First-principles data

Si(100)-(2×1) passivated with one F per dimer atom (two per dimer), etch step (*Si)2(*SiF)Si• + SF6(g) → (*Si)2(*SiF)SiF + SF5(g) (the dangling bond taking F from SF6), 1.18 nm² cell by HSE06-D3(BJ)//r2SCAN+rVV10 with a ωB97M-V cluster correction (remark: r2SCAN+rVV10 missed its lab check on barriers; its electronic state is in doubt; semilocal DFT tends to lower or remove radicals' barriers) → reverse barrier (from the adsorbed products) 2.12 eV
amorphous SiO2 with 4.1 OH/nm², reaction O-SiH(NMe2)2* → O-SiH(NMeCH2)* + HNMe2 (hydrogen transfer between ligands; following O-H* + SiH(NMe2)3 → O-SiH(NMe2)2* + HNMe2; the grafted Si is bonded to one O of the surface), 1.45 nm² cell by ωB97M-V//r2SCAN+rVV10 with a CCSD(T) cluster correction (remark: not checked against measurements; one patch of a glass that a learned potential made; other bonds change too) → reverse barrier (from the adsorbed products) 1.18 eV, overall barrier (largest rise from any state to a later one, desorption included) 2.97 eV
a Si dangling bond (backed by three O) near the interface of SiO2 on the polar faces of 4H-SiC, 4.6 Å into the amorphous SiO2 from interface 1, the Si face, (0001), of 4H-SiC against SiO2, total charge 0, reaction: Si• + NH3 → Si-NH2 + H by HSE06 (remark: one path at one site in one model; the bonds that change differ from those named; not checked against measurements) → reverse barrier 0.56 eV
Si(001)-2×1 with H termination, reaction SiH3CH3(g) + H* → SiH2CH3* + H2(g) (exchange with a surface group; the two bonds swap partners) at a surface Ge atom next to Si, 2.36 nm² cell by HSE06-D3(BJ)//r2SCAN+rVV10 with a ωB97M-V cluster correction (remark: not checked against measurements; a state may be no true minimum) → reverse barrier (from the adsorbed products) 2.31 eV
threefold-coordinated Si atom bonded to two Si and one O, close to the interface of HfO2/SiO2 on Si(001), 0.5 Å into the Si from interface 4, the lower (001) face of Si against SiO2, total charge 0, reaction: Si• + H2O → Si-OH + H by LC-ωPBE (remark: one path at one site in one model; the released atom ends up bonded, not free; not checked against measurements) → reverse barrier 1.85 eV
a Si dangling bond (backed by two O and one Si) near the interface of SiO2 on Si(001) (model 2), 0.9 Å into the amorphous SiO2 from interface 1, total charge 0, reaction: Si-H + HF → Si-F + H2 by r2SCAN (remark: one path at one site in one model; not checked against measurements) → reverse barrier 2.60 eV